Simulation summary

[rev-vdW-DF2] cyclo[CH₂CH₂CHCHCH]* on Mo(321): net Bader charge of the adsorbate = -0.68 e, adsorption-induced work function shift Δφ for a surface area of 1.11 nm² per adsorbate = -0.45 eV, highest harmonic vibrational frequency of the adsorbate = 3092 1/cm
[rev-vdW-DF2] BBB* on Ir(211): net Bader charge of the adsorbate = 0.28 e, adsorption-induced work function shift Δφ for a surface area of 1.09 nm² per adsorbate = 0.06 eV, highest harmonic vibrational frequency of the adsorbate = 1082 1/cm
[rev-vdW-DF2] Al/Ni-terminated NiAl(110) with adsorbed CH₃CC: net Bader charge of the adsorbate = -1.48 e, adsorption-induced work function shift Δφ for a surface area of 0.94 nm² per adsorbate = -0.38 eV, highest harmonic vibrational frequency of the adsorbate = 3007 1/cm
[rev-vdW-DF2] CH₂NH₂* on Ni(111): net Bader charge of the adsorbate = -0.01 e, adsorption-induced work function shift Δφ for a surface area of 0.85 nm² per adsorbate = -1.11 eV, highest harmonic vibrational frequency of the adsorbate = 3426 1/cm
[rev-vdW-DF2] atomic Cl adsorbed on Si-terminated tetragonal MoSi2(112) precovered with 4.8 Cl per nm², slab cell with a surface area of 1.24 nm² (remark: the surface itself rearranges; the layer rearranges into a higher form than its reference, and a lower one may exist): net Bader charge of the adsorbate = -0.72 e, work-function difference between the surface with and without the adsorbate = -0.16 eV, highest harmonic vibrational frequency of the adsorbate = 324 1/cm
[rev-vdW-DF2] CH₃C(O)CHC(CH₂)O adsorbed on I-precovered Rh(111) with 2.5 I atoms per nm², slab cell with a surface area of 1.57 nm²: net Bader charge of the adsorbate = -0.69 e, work-function difference between the surface with and without the adsorbate = -0.20 eV, highest harmonic vibrational frequency of the adsorbate = 3102 1/cm
[rev-vdW-DF2] Ti(N(CH₃)₂)/TiN(100) (N/Ti termination): net Bader charge of the adsorbate = 0.22 e, adsorption-induced work function shift Δφ for a surface area of 1.07 nm² per adsorbate = -0.18 eV, highest harmonic vibrational frequency of the adsorbate = 3010 1/cm
[r2SCAN+rVV10] atomic Cl adsorbed on fluorinated rutile TiO2(110), with 5.2 terminal F and 5.2 bridging F per nm², coverage of 0.87 nm⁻² (remark: a self-trapped state could be lower; the gap nearly closes, so it's sensitive to the cell and method; the surface is metastable, as it has a lower form; a bond of the surface opens): net Bader charge of the adsorbate = -0.45 e, vacuum energy level shift on adsorption = -0.17 eV, absolute value of the Hirshfeld magnetic moment on the adsorbate = 0.00 μB
[rev-vdW-DF2] CH3NHCH2 adsorbed on Al/Co-terminated CoAl(110): net Bader charge of the adsorbate = -0.53 e, adsorption-induced work function shift Δφ for a surface area of 0.91 nm² per adsorbate = -1.02 eV, highest harmonic vibrational frequency of the adsorbate = 3328 1/cm
[rev-vdW-DF2] CF₃C(O)CCO* on Cu(111): net Bader charge of the adsorbate = -0.55 e, adsorption-induced work function shift Δφ for a surface area of 0.9 nm² per adsorbate = 0.21 eV, highest harmonic vibrational frequency of the adsorbate = 2080 1/cm
[r2SCAN+rVV10] atomic H on the bare surface of amorphous Al₂O₃, coverage of 0.90 nm⁻² (remark: a self-trapped state could be lower; the gap nearly closes, so it's sensitive to the cell and method; one small patch, and a learned potential made the glass): net Bader charge of the adsorbate = 0.62 e, vacuum energy level shift on adsorption = -0.54 eV, absolute value of the Hirshfeld magnetic moment on the adsorbate = 0.01 μB
[rev-vdW-DF2] atomically adsorbed hydrogen on CH₃-covered RuAl(100) (Al-terminated, initial CH₃ coverage 7.4/nm²), slab cell with a surface area of 1.07 nm²: net Bader charge of the adsorbate = -0.38 e, work-function difference between the surface with and without the adsorbate = -0.02 eV, highest harmonic vibrational frequency of the adsorbate = 1825 1/cm
[r2SCAN+rVV10] NH₃ on clean α-MoO₃(010), associative (non-dissociative) adsorption at 0.77 nm⁻²: net Bader charge of the adsorbate = 0.03 e, vacuum energy level shift on adsorption = -0.35 eV
[r2SCAN+rVV10] adsorbed SiCl₄ on a hydroxylated wurtzite ZnO(101̄0) slab with 3.0 terminal OH, 3.0 bridging OH and 3.0 H₂O per square nanometre, associative (non-dissociative) adsorption at 0.75 nm⁻² (remark: partly dissociated, with a bond stretched by over 18%; at best metastable, as a reacted form is lower in r2SCAN+rVV10; a bond of the surface opens): net Bader charge of the adsorbate = 0.12 e, vacuum energy level shift on adsorption = 0.83 eV
[rev-vdW-DF2] AlH(hfac)/Ru(0001), hfac: hexafluoroacetylacetonate: net Bader charge of the adsorbate = -0.32 e, adsorption-induced work function shift Δφ for a surface area of 1.59 nm² per adsorbate = -0.10 eV, highest harmonic vibrational frequency of the adsorbate = 3050 1/cm
[r2SCAN+rVV10] O₂ adsorbed at the bare (110) facet of In₀.₅Ga₀.₅As, associative (non-dissociative) adsorption at 0.69 nm⁻² (remark: the alloy is an ordered stand-in; a bond of the surface opens): net Bader charge of the adsorbate = -1.34 e, vacuum energy level shift on adsorption = 0.03 eV, absolute value of the Hirshfeld magnetic moment on the adsorbate = 0.00 μB